DFT results

When Pt2Co2SiSn3 in Pm is calculated with PBEsol, the mean atomic volume is 17 Å3/atom.

We ran r2SCAN on TiZr2HfO8 in I-42m (+3% axial strain in the [100] direction) and found that its reciprocal of the direction-averaged inverse hole effective mass is 1.720 mₑ, its strain energy is 10.14 meV/atom and its uniaxial normal stress (compression negative) is 10.04 GPa.

When GaIn3Te3Se in Immm (+1.6% axial strain in the [100] direction) is calculated with PET-OMAD-S (machine-learned potential), the strain energy is 1.244 meV/atom and the uniaxial normal stress (compression negative) is 0.891 GPa.

We ran HSE06@PBE on BiYLi2S4 in C2/m and found that its calculated direct band gap is 3.163 eV.

In experiments on SrCl2 (Fm-3m), the refractive index is 1.6. In experiments on SrCl2 (fluorite, Fm-3m), the electronic permittivity is 2.72. When SrCl2 in Pnnm is calculated with PBEsol, the direction-averaged optical dielectric constant is 2.652 and the orientationally averaged refractive index in the long-wavelength limit is 1.629.

We ran MACE-MPA-0 (machine-learned potential) on AlLa3 in Pm-3m and found that its GH is 23.91 GPa, its Hill Young's modulus EH is 58.77 GPa, its single-crystal elastic constant C11 is 61.83 GPa, its single-crystal elastic constant C12 is 23.33 GPa, its single-crystal elastic constant C44 is 27.63 GPa and its Poisson's ratio (Hill) is 0.229.

We ran PBE+U on MnV3Sr6O14 in Amm2 and found that its magnetization M is 0.2 μB per atom.

We ran PBE+D3(BJ) on Sb2Te3 in Pnma (+2.4% axial strain in the [001] direction) and found that its me* is 0.21 mₑ.